DFT results

SnCdSe2 (Pmmn), on the lattice of SnZnSe2 by rVV10 (remark: doubtful) → extinction coefficient at 589 nm 2.713
cubic SnSe2 (Fd-3m, No. 227) by r²SCAN+D3(BJ) (remark: doubtful) → extinction coefficient at 589 nm 0.299
orthorhombic SnZnSe2 (Pmmn, No. 59) by LDA (remark: doubtful) → extinction coefficient at 589 nm 2.671